Calculated properties

[PBE+D4] BiSb3Te6 (Cm, monoclinic) (remark: doubtful: the average over energy may be far from the value at the Fermi level itself, and can even change the other way): electronic density of states near the Fermi level (within about 0.4 eV) = 0.185 states/eV per atom
[DFT-PBE] Li2O (Fm-3m), (111) surface, 10.7 Å film: valence band maximum below the vacuum level = 3.94 eV
[DFT-PBE] TiMoN2 (P-6m2, hexagonal) (remark: doubtful: it includes the strain energy of another functional's geometry): E_form = -1.10 eV atom⁻¹
[PET-MAD-S 1.6 (machine-learned potential)] Ge11Si (P1, triclinic), neutral Ge monovacancy (V_Ge) (site 3 of 11), 24-atom host supercell, Si-rich regime: E_f = 3.08 eV
[DFT-PBE] In3GaAl2P6 (P-4m2, tetragonal), neutral Al interstitial (Al_i), 24-atom simulation cell: largest host-atom relaxation distance = 0.444 Å
[DFT-PBE] rock-salt TiN (Fm-3m), (110) surface, 9.0 Å film: electronic density of states near the Fermi level (within about 0.2 eV) = 0.403 states/eV per atom
[PBE+D3(BJ)] Al4Se3S (P3m1, trigonal), Cl-on-S substitution (Cl_S), substitution level 1/4: lattice parameter a = 3.692 Å, lattice constant c = 16.12 Å, average distance from the dopant site to its 3 nearest neighbors = 2.608 Å, change in cell volume per atom = 0.385 %
[DFT-PBEsol] GaAlNP (P3m1, trigonal), (11-20) face, film thickness 7.0 Å: electron affinity χ = 4.28 eV
[LAK] Ag5CuSn6 (R-3) (remark: doubtful: it includes the strain energy of another functional's geometry): E_form = 0.26 eV atom⁻¹
[DFT-PBEsol] LuTaO4 (lutetium tantalate) (P2/c, monoclinic), (001) face, film thickness 10.5 Å: electron affinity χ = 3.14 eV
[DFT-PBE] Hf2ZrTiO8 (I-4, tetragonal) (remark: doubtful: it includes the strain energy of another functional's geometry): ΔE_mix vs. I-42m Hf3TiO8 and I-42m Zr3TiO8 = 1.112 meV atom⁻¹
[MS2] HfTa2C3 (P-3m1, trigonal), neutral Ta monovacancy (V_Ta) (site 2 of 3), 48-atom simulation cell: electronic density of states near the Fermi level (within about 0.4 eV) = 0.258 states/eV per atom
[EAM (force field)] 4H-copper, (0001) face, film thickness 14.7 Å: E_surf = 1.17 J/m2; vs experimental value: Cu (Fm-3m): mean surface energy = 1.65 J/m² (solid-vapour)
[HSE06@PBE] K4HfCS6 (Imm2): calculated E_gap = 2.98 eV
[MACE-MPA-0 (machine-learned potential)] Ni2Cu5 (C2/m, monoclinic): polycrystalline shear modulus in the Voigt-Reuss-Hill approximation = 57.66 GPa, VRH-averaged elastic modulus E = 152.9 GPa
[DFT-PBEsol] AlGaAs2 (P3m1, trigonal), (11-20) face, film thickness 4.0 Å: electron affinity χ = 3.79 eV
[DFT-PBE] cubic BaTiO3 (Pm-3m): average high-frequency dielectric constant = 6.751, directionally averaged long-wavelength refractive index = 2.598, Δn (ne − no) = 0.000; vs experimental value: refractive index = 2.4 (cubic perovskite, single crystal, paraelectric phase); BaTiO3 (P4mm): electronic permittivity = 5.8 (square of refractive index), size of the birefringence = 0.064 (single crystal, at 600 nm)
[PBE+D4] Zn3S2Se (Imm2, orthorhombic), (100) face, film thickness 3.9 Å: electron affinity χ = 3.21 eV
[optB86b-vdW] rucklidgeite (PbBi2Te4), sheet, thickness of 2 layers: electron affinity χ = 4.54 eV
[PBE+D3(BJ)] BiSb3Se3Te3 (Cm), sheet, 1 layer: avg. NN distance rNN = 2.860 Å, thickness between the outermost atoms = 7.440 Å, lattice parameter a = 4.152 Å, unit-cell parameter b = 7.191 Å
[r2SCAN+D3(BJ)] Sn2SSe3 (Pc, monoclinic), sheet, 1-layer (remark: doubtful): electron affinity χ = 5.14 eV
[DFT-r2SCAN] fluorite-type cobalt disilicide (Fm-3m, cubic), (111) face, film thickness 12.4 Å: calculated E_gap = 0.00 eV
[WC] HfWO4 (Cmmm, orthorhombic), (010) face, film thickness 10.4 Å (remark: doubtful: it includes the strain energy of another functional's geometry): E_surf = 1.05 J/m2
[DFT-r2SCAN] PbMg5S2Se4 (Cm, monoclinic): cell volume per atom = 26.7 Å3/atom